Simulation summary

| formula | system | functional | remark | log10 of the reverse rate coefficient in s⁻¹ per surface site at 300 °C, for unit coverages of the reacting species |
|---|---|---|---|---|
| reaction CH3OH* + O* → CH3O* + OH* on Ru(10-15) precovered with 8.9 O per nm² | supercell area of 1.35 nm² | harmonic transition-state theory on optB88-vdW//rev-vdW-DF2 | the same calculation in rev-vdW-DF2 missed its lab check on clean surfaces' barriers; the layer rearranges into a higher form than its reference, and a lower one may exist; the search may have missed a lower arrangement of the layer | 10.1 |